Simulation summary

Within PW91, the (001) surface of RhSn (P213) (7.6 Å film) is found to have a vacuum work function of 4.54 eV.